Q: What does DFT-PBEsol give for monoclinic LuNbSe4 (C2/c) ((001) biaxial strain, ε = +0.5%)?
A: The electronic DOS in a window of about ±0.4 eV centered on the Fermi energy is 0.184 states/eV per atom, the E_strained − E_unstrained is 0.295 meV/atom and the mean in-plane stress σ∥ (positive = tensile) is 0.461 GPa.